cubic BaSrMg4 (space group F-43m, No. 216), neutral Ba-site vacancy (V_Ba), 24-atom cell, from the pure elements | HSE (remark: doubtful: it includes the strain energy of another functional's geometry) | defect formation energy 1.74 eV
Cd2HgZnS4 (space group P1), neutral Zn vacancy, 32-atom cell, from the pure elements | HSE (remark: doubtful: it includes the strain energy of another functional's geometry) | defect formation energy 5.26 eV
hexagonal In3PAs2 (space group P63mc, No. 186), neutral P-site vacancy (V_P), 36-atom cell, from the pure elements | SevenNet-0 (machine-learned potential) | defect formation energy 1.55 eV
tetragonal Li2BaAs2 (space group I4/mmm, No. 139), neutral Li-on-As antisite (Li_As), 45-atom cell, from the pure elements | r2SCAN+SOC | defect formation energy 2.10 eV
tetragonal Pt5CuP (space group P4/mmm, No. 123), neutral Pt-site vacancy (V_Pt) (12-fold site), 28-atom cell, from the pure elements | GGA-PBEsol | defect formation energy 1.26 eV
triclinic Ba2HgAsSb (space group P-1, No. 2), neutral As-site vacancy (V_As), 30-atom cell, from the pure elements | HSE (remark: doubtful: it includes the strain energy of another functional's geometry) | defect formation energy 1.97 eV
triclinic SrPt4ZnSb (space group P-1, No. 2), neutral Pt-site vacancy (V_Pt) (site 3 of 4), 42-atom cell, from the pure elements | r²SCAN | defect formation energy 2.06 eV
triclinic Cd4Hg3Se2Te5 (space group P1, No. 1), neutral Cd-site vacancy (V_Cd) (site 4 of 4), 28-atom cell, from the pure elements | r²SCAN | defect formation energy 2.64 eV
monoclinic Hf6TiC5N2 (space group Cm, No. 8), neutral N-site vacancy (V_N) (next to 6 Hf), 42-atom cell, from the pure elements | PET-MAD-S 1.6 (machine-learned potential) | defect formation energy 3.81 eV
monoclinic CaMgF4 (space group C2/c, No. 15), neutral Ca-site vacancy (V_Ca), 24-atom cell, from the pure elements | MACE-MPA-0 (machine-learned potential) | defect formation energy 13.00 eV
rhombohedral ScIr2Ga4 (space group R-3m, No. 166), neutral Ga-site vacancy (V_Ga) (11-fold site), 49-atom cell, from the pure elements | BEEF-vdW (remark: doubtful: it includes the strain energy of another functional's geometry) | defect formation energy 1.24 eV
monoclinic CdZn5SSe5 (space group Cm, No. 8), neutral Zn-site vacancy (V_Zn) (site 2 of 5), 36-atom cell, from the pure elements | SevenNet-0 (machine-learned potential) | defect formation energy 2.35 eV
monoclinic Sc5S7 (space group C2/m, No. 12), neutral S-site vacancy (V_S) (site 2 of 4), 36-atom cell, Sc-rich | DFT-LDA (remark: doubtful: it includes the strain energy of another functional's geometry) | defect formation energy 0.69 eV
tetragonal La8Sn5Te (space group I-4, No. 82), neutral Sn-on-La antisite (Sn_La) (site 1 of 2), 28-atom cell, from the pure elements | DFT-LDA (remark: doubtful: it includes the strain energy of another functional's geometry) | defect formation energy 1.29 eV
Pt3AuZn2 (space group P4/mmm), neutral O interstitial, 24-atom cell, from the pure elements | GGA-PBEsol | defect formation energy 2.22 eV
YScCu (space group P4/nmm), neutral Cu-on-Sc antisite, 24-atom cell, from the pure elements | r2SCAN+SOC (remark: doubtful: it includes the strain energy of another functional's geometry) | defect formation energy 0.78 eV
orthorhombic GaAlPAs (space group Pmm2, No. 25), neutral Ga-on-As antisite (Ga_As), 32-atom cell, from the pure elements | DFT-LDA (remark: doubtful: it includes the strain energy of another functional's geometry) | defect formation energy 2.67 eV
tetragonal TaPd6Al (space group P4/mmm, No. 123), neutral interstitial O (O_i), 32-atom cell, from the pure elements | MACE-MPA-0 (machine-learned potential) | defect formation energy -0.55 eV
Tl2SeCl2Br4 (space group I4/m), neutral Se vacancy, 36-atom cell, from the pure elements | HSE (remark: doubtful: it includes the strain energy of another functional's geometry) | defect formation energy 3.41 eV
AgSn2 (space group I4/mmm), neutral Sn vacancy, 27-atom cell, Ag-rich | HSE (remark: doubtful: it includes the strain energy of another functional's geometry) | defect formation energy 0.46 eV
IrCuZn6 (space group Pmm2), neutral Zn vacancy (site 2 of 4), 32-atom cell, from the pure elements | GGA-PBEsol | defect formation energy 0.88 eV
triclinic Y4AlCl5 (space group P-1, No. 2), neutral Cl-site vacancy (V_Cl) (site 3 of 3), 30-atom cell, from the pure elements | r²SCAN | defect formation energy 4.66 eV
trigonal HfTi2MoN4 (space group P-3m1, No. 164), neutral N-site vacancy (V_N) (next to 3 Mo and 3 Ti), 32-atom cell, from the pure elements | rev-vdW-DF2 (remark: doubtful: it includes the strain energy of another functional's geometry) | defect formation energy 3.36 eV
LaAl3Si (space group I4mm), neutral Al vacancy (4-fold site), 25-atom cell, from the pure elements | r²SCAN | defect formation energy 0.58 eV